First-principles data

Within DFT (r2SCAN), Ga$_3$AlN$_2$As$_2$ (#6) is found to have an a-axis length of 5.982 angstrom, a lattice parameter b of 3.546 angstrom and a c lattice constant of 6.194 angstrom.

Hg incorporated on the Zn sublattice in Cd$_2$ZnWO$_6$ (#14) (1/4 substitution) was studied in DFT (r2SCAN), where its a-axis length equals 5.401 angstrom, its lattice parameter b equals 5.544 angstrom, its c lattice constant equals 9.553 angstrom, its mean distance between the dopant and its 6 nearest neighbours equals 2.285 angstrom and its volumetric strain based on volume per atom equals 3.106 %.

Te incorporated on the As sublattice in rock salt indium arsenide (#225) (1/16 substitution) was studied in DFT (r2SCAN), where its a-axis length equals 5.718 angstrom, its mean distance between the dopant and its 6 nearest neighbours equals 2.983 angstrom and its volumetric strain based on volume per atom equals 1.795 %.

Within DFT (r2SCAN), Pd substituting for Hf in rock-salt HfC (Fm-3m) (12.5% Pd) is found to have an a-axis length of 4.618 angstrom, a mean distance between the dopant and its 6 nearest neighbours of 2.329 angstrom and a volumetric strain based on volume per atom of -1.479 %.

B substituting for Sn in stannite Cu2HgSnSe4 (I-42m) (1 in 4) was studied in DFT (r2SCAN), where its a-axis length equals 5.769 angstrom, its c lattice constant equals 11.30 angstrom, its mean distance between the dopant and its 4 nearest neighbours equals 2.116 angstrom and its volumetric strain based on volume per atom equals -4.924 %.

Y3VPd12 (P4/mmm) was studied in DFT (r2SCAN), where its a-axis length equals 4.038 angstrom and its c lattice constant equals 16.11 angstrom.

Bi incorporated on the Te sublattice in Ag$_5$PO$_4$Te (#129) (1/4 substitution) was studied in DFT (r2SCAN), where its a-axis length equals 6.952 angstrom, its c lattice constant equals 7.439 angstrom, its mean distance between the dopant and its 4 nearest neighbours equals 2.777 angstrom and its volumetric strain based on volume per atom equals -0.279 %.

Within DFT (r2SCAN), Ti$_8$Ta$_2$C$_5$ (#2) is found to have an a-axis length of 3.077 angstrom, a lattice parameter b of 5.961 angstrom and a c lattice constant of 11.16 angstrom.

Within DFT (r2SCAN), B incorporated on the Si sublattice in Cs$_2$CoSiO$_4$ (#36) (1/4 substitution) is found to have an a-axis length of 5.772 angstrom, a lattice parameter b of 12.43 angstrom, a c lattice constant of 8.064 angstrom, a mean distance between the dopant and its 4 nearest neighbours of 1.500 angstrom and a volumetric strain based on volume per atom of -2.096 %.

As incorporated on the Cu sublattice in chalcopyrite copper aluminum disulfide (1/10 substitution) was studied in hybrid DFT (HSE06), where its a-axis length equals 5.382 angstrom, its c lattice constant equals 10.52 angstrom, its mean distance between the dopant and its 4 nearest neighbours equals 2.586 angstrom and its volumetric strain based on volume per atom equals 1.995 %.

Within DFT (r2SCAN), La2Pd4Ge3Si (P-4m2) is found to have an a-axis length of 4.365 angstrom and a c lattice constant of 10.07 angstrom.

Within DFT-PBEsol, Cl substituting for Se in NpOSe (P4/nmm) (1 in 8) is found to have an a-axis length of 3.832 angstrom, a c lattice constant of 6.849 angstrom, a mean distance between the dopant and its 13 nearest neighbours of 3.119 angstrom and a volumetric strain based on volume per atom of 0.328 %.

C incorporated on the Se sublattice in sphalerite zinc selenide (C doping level: 25%) was studied in DFT (r2SCAN), where its a-axis length equals 5.388 angstrom, its mean distance between the dopant and its 4 nearest neighbours equals 1.998 angstrom and its volumetric strain based on volume per atom equals -13.99 %.

Ta$_2$TiO$_6$ (#136) was studied in DFT (r2SCAN), where its a-axis length equals 4.781 angstrom, its c lattice constant equals 9.099 angstrom, its density ρ equals 8.076 g/cc, its mean nearest-neighbor separation equals 2.002 angstrom and its shortest interatomic distance equals 1.981 angstrom.

Within DFT (r2SCAN), La$_2$Ni$_2$GeP (#38) is found to have an a-axis length of 8.394 angstrom, a lattice parameter b of 4.075 angstrom, a c lattice constant of 7.072 angstrom, a density ρ of 6.849 g/cc, a mean nearest-neighbor separation of 2.604 angstrom and a mean P–neighbor distance (3 nearest neighbors) of 2.355 angstrom.

Within DFT (r2SCAN), Pd$_{18}$TlIn$_{26}$ (#160) is found to have an a-axis length of 13.71 angstrom and a c lattice constant of 16.61 angstrom.

Al incorporated on the Ta sublattice in AlB2-type tantalum diboride (Al doping level: 5.56%) was studied in DFT (r2SCAN), where its a-axis length equals 3.079 angstrom, its c lattice constant equals 3.319 angstrom, its mean distance between the dopant and its 12 nearest neighbours equals 2.399 angstrom and its volumetric strain based on volume per atom equals -0.343 %.

Within DFT (r2SCAN), Se incorporated on the As sublattice in Ga$_4$AsSb$_3$ (#121) (1/4 substitution) is found to have an a-axis length of 6.060 angstrom, a c lattice constant of 12.02 angstrom, a mean distance between the dopant and its 4 nearest neighbours of 2.595 angstrom and a volumetric strain based on volume per atom of 1.400 %.

Within DFT (r2SCAN), In incorporated on the Mg sublattice in β-magnesium silicide (1/16 substitution) is found to have an a-axis length of 6.340 angstrom, a mean distance between the dopant and its 4 nearest neighbours of 2.766 angstrom and a volumetric strain based on volume per atom of 0.565 %.

Sb substituting for W (site 2 of 2) in TaW3Se8 (P-6m2) (1 in 9) was studied in rev-vdW-DF2, where its a-axis length equals 3.396 angstrom, its c lattice constant equals 25.89 angstrom, its mean distance between the dopant and its 6 nearest neighbours equals 2.762 angstrom and its volumetric strain based on volume per atom equals 2.773 %.

beta-Ti3Au (Pm-3n) was studied in DFT (r2SCAN), where its a-axis length equals 5.088 angstrom. As measured, it has a = 5.097 Å (A15).

Within hybrid DFT (HSE06), B incorporated on the Si sublattice in β-magnesium orthosilicate (1/4 substitution) is found to have an a-axis length of 5.635 angstrom, a lattice parameter b of 11.47 angstrom, a c lattice constant of 8.196 angstrom, a mean distance between the dopant and its 4 nearest neighbours of 1.507 angstrom and a volumetric strain based on volume per atom of -1.548 %.

Al substituting for Si (next to 2 Ni) in HfPt2NiSi4 (Pm) (1 in 16) was studied in DFT (r2SCAN), where its a-axis length equals 5.437 angstrom, its lattice parameter b equals 3.728 angstrom, its c lattice constant equals 5.899 angstrom, its mean distance between the dopant and its 2 nearest neighbours equals 2.306 angstrom and its volumetric strain based on volume per atom equals -0.129 %.

Ru substituting for V in paramontroseite VO2 (Pnma) (12.5% Ru) was studied in DFT (r2SCAN) (remark: doubtful), where its a-axis length equals 9.304 angstrom, its lattice parameter b equals 2.841 angstrom, its c lattice constant equals 4.822 angstrom, its mean distance between the dopant and its 6 nearest neighbours equals 1.994 angstrom and its volumetric strain based on volume per atom equals 0.716 %.